Ba$_{2}$FeAuN (P4/mmm)
functional: DFT-PBEsol
S-wave velocity of the polycrystalline material: 1.989 km/s
Debye temperature Θ$_{D}$ from the average sound velocity: 233.6 K

Ca$_{7}$MgSeSTe$_{6}$ (Pm)
functional: DFT-PBEsol
S-wave velocity of the polycrystalline material: 1.461 km/s
Debye temperature Θ$_{D}$ from the average sound velocity: 149.9 K

Mg3HfTi2Ir3Ga3 (Imm2)
functional: MACE-MPA-0+D3(BJ) (machine-learned potential)
S-wave velocity of the polycrystalline material: 2.397 km/s
Debye temperature Θ$_{D}$ from the average sound velocity: 324.9 K

La4SbAs3 (Pm-3m)
functional: DFT-PBEsol
S-wave velocity of the polycrystalline material: 2.473 km/s
Debye temperature Θ$_{D}$ from the average sound velocity: 263.9 K

Cd$_{4}$Al$_{2}$AsPN$_{8}$ (Pm)
functional: DFT-PBEsol
S-wave velocity of the polycrystalline material: 3.417 km/s
Debye temperature Θ$_{D}$ from the average sound velocity: 491.7 K

Ga$_{3}$AlP$_{2}$Sb$_{2}$ (Pmm2)
functional: DFT-PBEsol
S-wave velocity of the polycrystalline material: 2.864 km/s
Debye temperature Θ$_{D}$ from the average sound velocity: 327.6 K

HfTi2Zn (P4/mmm)
functional: DFT-HSE06
S-wave velocity of the polycrystalline material: 2.856 km/s
Debye temperature Θ$_{D}$ from the average sound velocity: 361.9 K

Sr$_{2}$AgCd (Amm2)
functional: DFT-HSE06
S-wave velocity of the polycrystalline material: 1.424 km/s
Debye temperature Θ$_{D}$ from the average sound velocity: 145.5 K

SrNiAuZn2 (Cmcm)
functional: MACE-MPA-0 (machine-learned potential)
S-wave velocity of the polycrystalline material: 1.612 km/s
Debye temperature Θ$_{D}$ from the average sound velocity: 198.6 K

TaCuGaAl (Pmmm)
functional: DFT-HSE06
S-wave velocity of the polycrystalline material: 3.112 km/s
Debye temperature Θ$_{D}$ from the average sound velocity: 419.5 K

Tl$_{3}$SeCl (C2/m)
functional: rVV10
S-wave velocity of the polycrystalline material: 0.857 km/s
Debye temperature Θ$_{D}$ from the average sound velocity: 90.08 K

Li$_{6}$H$_{5}$F (C2/m)
functional: PET-OMAD-S (machine-learned potential)
S-wave velocity of the polycrystalline material: 6.192 km/s
Debye temperature Θ$_{D}$ from the average sound velocity: 1016 K

Na$_{2}$BiInSe$_{4}$ (P2/m)
functional: DFT-PBEsol
S-wave velocity of the polycrystalline material: 2.013 km/s
Debye temperature Θ$_{D}$ from the average sound velocity: 227.2 K

Cs$_{2}$TeBr$_{4}$I$_{2}$ (I4/mmm)
functional: DFT-HSE06
S-wave velocity of the polycrystalline material: 1.018 km/s
Debye temperature Θ$_{D}$ from the average sound velocity: 96.71 K

MgCdZn$_{3}$Se$_{5}$ (Imm2)
functional: DFT-PBEsol
S-wave velocity of the polycrystalline material: 2.079 km/s
Debye temperature Θ$_{D}$ from the average sound velocity: 240.2 K

Mg$_{2}$In (Immm)
functional: DFT-HSE06
S-wave velocity of the polycrystalline material: 2.138 km/s
Debye temperature Θ$_{D}$ from the average sound velocity: 250.8 K